Computed values

## MoTe2 monolayer with a Hf0.1Zr0.9O2 overlayer
DFT (r2SCAN) results
remark: a learned potential made the glass; this method failed its lab check
mass density of the insulator: 5.627 g cm⁻³
electronic contribution to the insulator's dielectric constant: 4.476

## InGaP2 with a Si0.8Mg0.2O1.8 overlayer
DFT (r2SCAN) results
remark: a learned potential made the glass; this method failed its lab check
mass density of the insulator: 2.245 g cm⁻³
electronic contribution to the insulator's dielectric constant: 2.160

## 4H-SiC with a Zr0.8Ca0.2O1.8 overlayer
DFT (r2SCAN) results
remark: a learned potential made the glass
mass density of the insulator: 4.747 g cm⁻³
electronic contribution to the insulator's dielectric constant: 4.110

## MoSe2 monolayer with a B0.6Ta0.4O1.9 overlayer
DFT (r2SCAN) results
remark: a learned potential made the glass; this method failed its lab check
mass density of the insulator: 4.281 g cm⁻³
electronic contribution to the insulator's dielectric constant: 2.887

## amorphous Al0.5La0.5O1.29N0.14 on 4H-SiC
DFT (r2SCAN) results
remark: a learned potential made the glass
mass density of the insulator: 4.866 g cm⁻³
electronic contribution to the insulator's dielectric constant: 3.644

## 4H-SiC with an In0.6Si0.4O1.7 overlayer
DFT (r2SCAN) results
remark: a learned potential made the glass
mass density of the insulator: 4.843 g cm⁻³
electronic contribution to the insulator's dielectric constant: 3.234

## 4H-SiC with a Ge0.7Si0.3O1.71N0.19 overlayer
DFT (r2SCAN) results
remark: a learned potential made the glass
mass density of the insulator: 3.362 g cm⁻³
electronic contribution to the insulator's dielectric constant: 2.648

## 4H-SiC with a Hf0.6Ta0.4O2.2 overlayer
DFT (r2SCAN) results
remark: a learned potential made the glass
mass density of the insulator: 7.970 g cm⁻³
electronic contribution to the insulator's dielectric constant: 3.970

## SiGe with an Y0.6Ti0.4O1.7 overlayer
DFT (r2SCAN) results
remark: a learned potential made the glass; this method failed its lab check
mass density of the insulator: 4.413 g cm⁻³
electronic contribution to the insulator's dielectric constant: 4.083

## Si with a Sn0.8Ga0.2O1.9 overlayer
DFT (r2SCAN) results
remark: a learned potential made the glass; this method failed its lab check
mass density of the insulator: 5.925 g cm⁻³
electronic contribution to the insulator's dielectric constant: 3.996